Calculated properties

the gas-phase dissociation Pt(OH)(acac) → Pt(acac) + OH, acac: acetylacetonato / ωB97M-V//ωB97X-D3(BJ) (remark: not checked against measurements) / bond dissociation energy at 0 K: 3.54 eV
Al at the Sn site of monolayer SnS in its puckered, phosphorene-type phase (free-standing) / dielectric-dependent range-separated hybrid r2SCAN (remark: such values missed their lab check) / transition level ε(+/0) measured from the VBM: 1.81 eV / transition level ε(+/0) measured down from the CBM: 1.27 eV / Fermi-level position of the +1/0 charge-state transition, with the vacuum level as zero: -3.86 eV / transition level ε(0/−) measured from the VBM: 2.11 eV / transition level ε(0/−) measured down from the CBM: 0.97 eV / Fermi-level position of the 0/-1 charge-state transition, with the vacuum level as zero: -3.56 eV
Ru(0001)-(2×2)-O (hcp hollow, 1/4 ML), band of the C-C stretch of CH bonded to two C and Ru (mixed with the bend of CH bonded to two C and Ru; the highest in wavenumber of 4 such; 2 modes per cell) at the reacting site after the step RuCp2 → Ru(C5H5)* + C5H5*, simulation cell of 1.0 nm² / rev-vdW-DF2 (remark: not checked against measurements; another conformer than in r2SCAN+rVV10; the product may have lower forms) / integrated IR absorption intensity per cell, polarised along the surface normal: 0.2 km/mol
slab model of the orthorhombic Pca21 Hf0.5Zr0.5O2 (010) surface (free-standing, 4 cation layers), 2 H2O adsorbed for every 27 Å² of each face, alternately stacked Hf and Zr planes, polar direction parallel to c / HSE06 on r2SCAN+rVV10 geometries (remark: the same calculation in r2SCAN+rVV10 missed its lab check) / surface energy (mean of both faces, relative to the crystal and free H2O at 0 K): -0.07 J m-2
Ir(111)-(2×2) with 0.25 ML of O in fcc sites, surface O atom (bonded to C of the adsorbate; 2.3 Å above the adsorbate-free surface's top heavy atom) beside reacted Cr(CO)6 (split into C4CrO4 (on Ir), CO2 (with O from the slab, with no bond to the surface) and CO (on Ir)), adsorbed at a surface density of 0.98 × 10¹⁴ per cm² / r2SCAN ΔSCF on r2SCAN+rVV10 geometries (remark: its lab check passed, but had no case like this; other products may be lower) / O 1s binding energy (referenced to the Fermi level, calibrated to one measured line): 533.51 eV
amorphous multicomponent oxide with In, Ga and Zn cations in a mole ratio of 3:2:1, In atom (bonded to 5 O and 1 H; to 5 O without the defect; 1.85 Å from the defect) at interstitial H (charge -1; as H on metal; nearest metals Zn at 1.8 Å, In at 1.8 Å, In at 2.7 Å, Zn at 3.3 Å and Zn at 3.3 Å) / HSE06 on r2SCAN geometries (remark: such values missed their lab check, which had only other elements; a learned potential made the glass; usually not the lowest form at this charge) / ¹¹⁵In quadrupole coupling C_Q (eQV_zz/h): -307 MHz
product complex of the vapor-phase ligand redistribution SnCl2 + AlH(CH3)2 → SnHCl + Al(CH3)2Cl, 2S+1 = 1 / ωB97X-D3(BJ) / interatomic distance R(Sn-Cl) for the bond cleaved during the reaction: 2.58 angstrom / Mayer bond index of the Sn-Cl bond that the reaction cleaves: 0.53 / interatomic distance R(Al-H) for the bond cleaved during the reaction: 3.50 angstrom / Mayer bond index of the Al-H bond that the reaction cleaves: 0.00 / distance between the Sn and H atoms that become bonded in the reaction: 1.76 angstrom / Sn-H Mayer bond order (bond formed by the reaction): 0.95
Zr diffusion along the coincidence interface between Rh (111) and the O-terminated (0001) face of α-quartz SiO2, 13:4 supercell match, relative rotation 13.9°, with the strain (-1.5% and -1.5%) applied to SiO2 / DFT-PBEsol (remark: the same calculation in r2SCAN missed its lab check; an idealized interface) / energy of substitutional Zr above the most favourable Zr configuration there: 0.00 eV
N on O's site near the interface of amorphous Al2O3 on amorphous InGa3Zn2O8, 0.2 Å into the amorphous InGa3Zn2O8 from interface 1, at a site bonded to 1 Al + 1 Ga + 1 Zn / hybrid DFT (HSE06) (remark: one site in one model; the glass itself may hold the carrier; this method missed its lab check) / Fermi level above the amorphous InGa3Zn2O8 VBM at which charge states 0 and -1 have equal formation energy: 2.44 eV / E_c − E(0/-1), amorphous InGa3Zn2O8: 0.42 eV / Fermi level above the amorphous Al2O3 VBM at which charge states 0 and -1 have equal formation energy: 2.18 eV / E_c − E(0/-1), amorphous Al2O3: 3.26 eV
IrO2 [P42/mnm], Mn on Ir's site, rich limits set by the pure elements or spontaneous vacancies, ignoring other compounds / optB86b-vdW on r2SCAN geometries (remark: not checked against measurements) / heat of solution of bulk manganese at the Ir-rich limit: -2.54 eV / heat of solution of bulk manganese at the O-rich limit: -5.38 eV
an extra La atom in amorphous Ta4N, relaxed from the largest voids, mean over sites / PBEsol on r2SCAN geometries (remark: the same calculation in r2SCAN missed its lab check; a learned potential made the glass; single hops understate the barrier to diffusion) / lowest single-hop migration barrier: 3.27 eV / dissolution energy at the saddle point of the lowest-barrier hop, relative to bulk La: 5.11 eV
pre-reaction complex of the gas-phase ligand exchange VOCl3 + AlI3 → VOCl2I + AlClI2, 2S+1 = 1 / PBE0-D3(BJ)//ωB97X-D3(BJ) (remark: not checked against measurements) / enthalpy at 298 K with respect to the infinitely separated reactants: -62.0 kJ/mol
4H-SiC, complex of Si-site Ti and the C self-interstitial (Ti_{Si}–C_{i}), 4H polytype, charge +1, spin 1/2, on the quasi-cubic site of Si, about Cs symmetry, nucleus: Ti with 6 C at 1.98 to 2.59 Å, part of the defect, 2.31 Å from the atom with the most spin / DD-PBE0 on HSE06 geometries (remark: transition-metal guests' couplings missed their lab check; this charge is never the stable one; much of the isotropic part may be the PAW potential's error; the orbital term is left out, and may be large) / isotropic hyperfine parameter a for ⁴⁷Ti: 15.1 MHz
diamond (C), substitutional Li dopant (LiC), charge -2, spin 1/2, about C3v symmetry, nucleus: C with 4 C at 1.53 to 1.55 Å, 5.19 Å from the atom with the most spin, mean of 3 alike / r2SCAN on HSE06 geometries (remark: in a test radical the isotropic part was over 25% off the all-electron value) / ¹³C Fermi contact term a: 7.99 MHz / anisotropic ¹³C HFC A_aniso (A∥ = A_iso + 2A_aniso): 1.18 MHz
bare GaN(10-10), ordered monolayer of the phosphonic acid C11H23O3P (R-PO(OH)2 → RPO3H* + H*, R = undec-10-enyl, H* on a surface anion), 3.04 molecules per nm², 1 per cell / rev-vdW-DF2 (remark: protons moved, so the layer isn't quite the equation's product) / number of gauche dihedrals in the tail chains: 0 per cell / average number of bonds to the surface: 2 per molecule / mean molecule–substrate oxygen–gallium bond distance: 1.85 angstrom
Si2CN4 [Aea2, no. 41], Si-site Ta (TaSi) / DFT (r2SCAN) / Bader charge of the Ta atom in charge state +1: 2.67 e / Bader charge of the Ta atom in charge state 0: 2.31 e / Bader charge of the Ta atom in charge state -1: 2.59 e / Bader charge of the Ta atom in charge state -2: 2.27 e / Bader charge of the Ta atom in charge state -3: 1.96 e
a Ge dangling bond (backed by two Ge and one O) near the interface of HfO2 on Ge(001), 0.4 Å into the Ge from interface 2, the lower (001) face of Ge against HfO2, total charge 0, reaction: Ge• + H2O → Ge-OH + H / HISS (remark: one path at one site in one model; the start was held apart, and is no minimum; the released atom ends up bonded, not free; may include a change elsewhere in the stack; the path dips below its start; not checked against measurements) / initial-state energy on the reaction path, measured from the bare neutral dangling bond and isolated H2O: 0.07 eV
clean Si(001)-2×1, band of the rock of GeH2 bonded to Ge (mixed with the wag of H bonded to Ge and Si; rock of GeH2 bonded to two Ge; one mode per cell) at the reacting site after the step Ge2H6(g) → Ge2H5* + H* (at the two atoms of one dimer (bare Ge and bare Ge)), 2.4 nm² cell / DFT-PBEsol (remark: the product may have lower forms) / harmonic vibrational frequency: 414 cm-1
m-HfO2, O-site N (NO), threefold O site, charge +4, 1 unpaired electron, N relaxed off the site like an interstitial beside a vacancy, no free-carrier scattering, direction-averaged / r2SCAN + T-matrix and Boltzmann transport (remark: this method missed its lab check on dopants that give free carriers; the defect's scattering is probably a little low; leaves out scattering by the defect's spin or reorientation; the host's anharmonic force constants fit less well than usual) / concentration of defects at which the phonon thermal conductivity at 300 K falls by 10%: 2.6e+19 cm⁻³ / concentration of defects at which the phonon thermal conductivity at 300 K falls by 50%: 3.8e+20 cm⁻³
Mo2C [Pbcn], Ga on C's site / PBEsol on r2SCAN geometries (remark: not checked against measurements) / heat of solution of gallium (references: bulk Ga, diamond-phase carbon): 4.66 eV
H3PO4-mediated Ta–O bond scission in the Ta2O5 model cluster TaO(OH)2-OTaO(OH)2 in water, no added explicit waters, c(etchant) = 1 mol dm⁻³, path starting with coordination of the new group to the metal / LC-ωPBE-D3(BJ)/SMD//B3LYP-D4 (remark: this method missed its lab check; includes the metal's uptake of water; the metal may hold too few waters; forms with a further bridge, which can be much lower, were left out) / free energy of the pre-reaction complex with respect to the isolated reactants at 25 °C: -16.6 kJ/mol / Gibbs free energy change at 25 °C from the separated reactants to transition state 1 (Ta-O bond-forming step): -14.5 kJ/mol / Gibbs free energy of the first intermediate (bond intact, new non-water ligand on the metal) relative to the separated reactants at 25 °C: -58.7 kJ/mol / G(TS2) − ΣG(isolated reactants) for the Ta–O bond-forming step at 25 °C: -46.6 kJ/mol / second-intermediate free energy referenced to the free reactants (bond not yet broken, entering group other than water bonded to the metal, 25 °C): -84.8 kJ/mol / free energy at 25 °C of the third activated complex (cleavage of the Ta-O bond) with the separated reactants taken as zero: -17.3 kJ/mol
tetragonal SrTiO3, Ti-site Ir (IrTi), total spin moment of 2 μB in the +1 charge state and 1 μB in the 0 charge state / DD-r2SCAN (remark: depends on the cell's size; may include a distortion of the host itself; such values missed their lab check) / E_em^vert (e⁻ capture, initial q = +1): 1.01 eV / vertical photoionization energy for electron emission from charge state 0: 2.77 eV / E_em^vert (h⁺ capture, initial q = 0): 0.98 eV / optical ionization energy (vertical) for hole detrapping from charge +1: 2.74 eV
amorphous multicomponent oxide with In, Ga and Zn cations in a mole ratio of 4:2:3, In atom (neighbours O at 2.00, 2.11, 2.23 and 2.38 Å; H at 2.08 Å; nearest metal Zn at 2.88 Å; 2.03 Å from the defect) at an O vacancy holding one H (charge 0; as H on metal; the missing O was bonded to 3 In; nearest metals In at 2.0 Å, In at 2.0 Å, In at 2.3 Å, Zn at 2.8 Å and Zn at 3.0 Å) / DFT (r2SCAN) (remark: a learned potential made the glass; it may ionize in a larger cell; this form is never the stable one in HSE06) / local s spin magnetization inside the PAW sphere: 0.010 electrons / atomic p spin population (PAW sphere): 0.022 electrons / d component of the site-projected spin magnetisation (PAW sphere): 0.014 electrons
2H-AlN, complex of Al-site Y and a N vacancy defect (YAl–VN), charge 0, spin 1/2, about Cs symmetry, nucleus: N with 4 Al at 1.87 to 1.90 Å, 3.68 Å from the atom with the most spin, mean of 2 alike / DD-PBE0 on HSE06 geometries (remark: the sign means little, as η is near 1) / ¹⁴N nuclear quadrupole coupling constant: -0.12 MHz